crystal & symmetry & system & method & result \\
\hline
AlGa6InN8 & Pm & +1% (010) biaxial strain & r²SCAN & E_strain 2.821 meV/atom; mean in-plane stress σ_∥ (positive = tensile) 3.821 GPa \\
HfO8Si2Zr & C222 & uniaxial strain ∥ [100]: +1%, transverse dimensions constant & PET-OMAD-S (machine-learned potential) & E_strain 1.003 meV/atom; σ_uniaxial (tensile > 0) 2.836 GPa \\
HfSSe & - & two-dimensional structure, biaxial in-plane strain ε = +2.4% & GGA-PBEsol & E_strain 11.97 meV/atom; average in-plane stress (tensile positive) 2.034 N/m \\
Al5As2P3 & R3m & uniaxial strain ∥ [0001]: +2%, transverse dimensions constant & GGA-PBE & E_strain 4.058 meV/atom; σ_uniaxial (tensile > 0) 2.934 GPa \\
K3NbO8 & I-42m & -1% (110) biaxial strain & GGA-PBEsol & E_strain 0.763 meV/atom; mean in-plane stress σ_∥ (positive = tensile) -0.563 GPa \\
CdO2Pb & - & two-dimensional structure, biaxial in-plane strain ε = -1% & SevenNet-0+D3(BJ) (machine-learned potential) & E_strain 1.330 meV/atom; average in-plane stress (tensile positive) -0.486 N/m \\
GeSi3 & C2 & -1.5% (001) biaxial strain & GGA-PBE & E_strain 5.042 meV/atom; mean in-plane stress σ_∥ (positive = tensile) -2.392 GPa \\
MoN2Ta & P-6 & ε_[11-20] = +1%, uniaxial & PET-OMat-S (machine-learned potential) & E_strain 1.169 meV/atom; σ_uniaxial (tensile > 0) 3.113 GPa \\
MgZnO2 & Cm & -0.75% uniaxial strain along [100] & PET-OMAD-S (machine-learned potential) & E_strain 0.232 meV/atom; σ_uniaxial (tensile > 0) -0.825 GPa \\
CGe2O2 & I-4m2 & -3% (001) biaxial strain & LDA & E_strain 21.12 meV/atom; mean in-plane stress σ_∥ (positive = tensile) -10.17 GPa \\
GeO8Si2Sn & Imm2 & -1.2% (100) biaxial strain & rigid-ion Morse (force field) & E_strain 4.596 meV/atom; mean in-plane stress σ_∥ (positive = tensile) -6.579 GPa \\
tetragonal WO3 & P4/ncc & -1.5% biaxial strain in the (100) plane & GGA-PBE & E_strain 3.996 meV/atom; mean in-plane stress σ_∥ (positive = tensile) -2.768 GPa \\
Hf3S3SeTe2 & P31m & ε_[11-20] = +2%, uniaxial & PBE+D3(BJ) & E_strain 2.760 meV/atom; σ_uniaxial (tensile > 0) 1.950 GPa \\
AsCd2Cl & P3m1 & +2% (0001) biaxial strain & GGA-PBE & E_strain 5.627 meV/atom; mean in-plane stress σ_∥ (positive = tensile) 1.389 GPa \\
AlIn2O6Sc & R3 & +1.2% (0001) biaxial strain & GGA-PBEsol & E_strain 3.631 meV/atom; mean in-plane stress σ_∥ (positive = tensile) 4.414 GPa \\
SbScSeTe2 & - & two-dimensional structure, biaxial in-plane strain ε = +2% & LDA & E_strain 6.399 meV/atom; average in-plane stress (tensile positive) 1.718 N/m \\
S2Ti & P-3m1 & (0001) plane strained biaxially by +3%, remaining dimensions unchanged & PBE+D3(BJ) & E_strain 15.69 meV/atom; mean in-plane stress σ_∥ (positive = tensile) 4.747 GPa \\
HfO4Zr & Cmmm & ε_[001] = +3%, uniaxial & GGA-PBE & E_strain 12.11 meV/atom; σ_uniaxial (tensile > 0) 10.03 GPa \\
HgGeSb2 & R3m & +1.6% uniaxial strain along [0001], other dimensions held & MACE-MPA-0 (machine-learned potential) & E_strain 1.414 meV/atom; σ_uniaxial (tensile > 0) 0.844 GPa \\
GeO4Si & P-421m & -1% (001) biaxial strain & rigid-ion Morse (force field) & E_strain 2.656 meV/atom; mean in-plane stress σ_∥ (positive = tensile) -4.904 GPa \\
orthorhombic Ag2SO4 & Fddd & -3% biaxial strain in the (100) plane & r²SCAN & E_strain 5.842 meV/atom; mean in-plane stress σ_∥ (positive = tensile) -2.005 GPa \\
N7Ti6Zr & C2/m & -1.5% (001) biaxial strain & GFN1-xTB (tight binding) & E_strain 4.787 meV/atom; mean in-plane stress σ_∥ (positive = tensile) -6.575 GPa \\
AlGaIn2O6 & R3 & ε_[1-100] = -2.25%, uniaxial & GGA-PBEsol & E_strain 4.642 meV/atom; σ_uniaxial (tensile > 0) -6.050 GPa \\
As4In6NP & Pmm2 & -2.4% (001) biaxial strain & PET-OMat-S (machine-learned potential) & E_strain 7.218 meV/atom; mean in-plane stress σ_∥ (positive = tensile) -1.897 GPa \\